DFT results

| formula | system | theory | remark | cluster binding energy per atom vs. separated adatoms on the surface (positive = bound) [eV] | energy required to detach a single atom from the cluster onto the bare surface as an isolated adatom [eV] |
|---|---|---|---|---|---|
| a 6-atom Sn cluster on bare Si(100), with buckled dimers (p(2×2)) | lowest form found, unreacted with the surface | r2SCAN+rVV10 | this method missed its lab check; may include a change of the surface itself; a larger cell may hold a lower, longer shape; the flat form isn't level | 0.28 | -0.13 |